formula & symmetry & method & result \\
\hline
ordered Mg$_{0.5}$Hg$_{0.5}$Se & Pmn2$_1$ & r2SCAN+SOC & spin-splitting energy ΔE (VB) 0.00 meV; valence-band linear Rashba/Dresselhaus spin-splitting coefficient 0.32 eV Å; SOC-induced conduction-band spin splitting 0.00 meV; conduction band spin splitting parameter α$_c$ 0.17 eV Å \\
Rb3CeBi2Se6 & C2/m & DFT-HSE06 & computed minimum vertical gap between the valence and conduction bands 2.64 eV \\
Mg$_4$Cu$_2$Ga$_5$ & P2/m & DFT-r2SCAN & NN Cu–Cu separation 2.50 angstrom; closest Cu–Ga contact distance 2.51 angstrom; NN Ga–Ga separation 2.67 angstrom; closest Mg–Cu contact distance 2.72 angstrom \\
Yb$_2$IrIn$_8$ & P4/mmm & DFT-r2SCAN & average Bader charge of Yb 1.26 e; average Bader charge of Ir -1.37 e; average Bader charge of In -0.14 e \\